Calculated properties

| Crystal | Space group | System | Method | Result |
|---|---|---|---|---|
| GaAl2PSb2 | P3m1 | - | HSE06 hybrid DFT | calculated widest band gap in the vicinity of the Fermi level 0.256 eV; calculated ε(lowest unoccupied) − ε(highest occupied) 0.256 eV |
| AgCdPS4 | C2 | - | DFT (PBEsol) | cell volume per atom 23.4 Å^3/atom |
| VSn4S5Se5 | P3m1 | neutral interstitial lithium (Li_i), 45-atom cell, chemical potentials of the pure elements | rVV10 | E_f -1.80 eV |
| LuNi | Pnma | - | HSE06 hybrid DFT | N(E) within ~0.2 eV of E_F 0.476 states/eV per atom |
| vanadium oxyphosphate (VPO5) | P4/nmm | two-dimensional (2D) nanosheet, 2-layer | HSE06+D3 | electron affinity χ 5.62 eV |
| MgO2 | Pa-3 | Ni substituting for Mg, 1 in 16 | r2SCAN meta-GGA | net spin magnetic moment per cell 2 Bohr magnetons; maximum spin magnetic moment on a single atom 1.646 Bohr magnetons |
| TaPO5 | P4/nmm | arsenic incorporated on the phosphorus sublattice (As_P), site fraction 1/8 | HSE06 hybrid DFT | calculated widest band gap in the vicinity of the Fermi level 5.466 eV; calculated ε(lowest unoccupied) − ε(highest occupied) 5.466 eV |
| ZnCN2 | I-42d | Cd substituting for Zn, 1 in 12 | HSE06 hybrid DFT | energy of substitution 0.81 eV |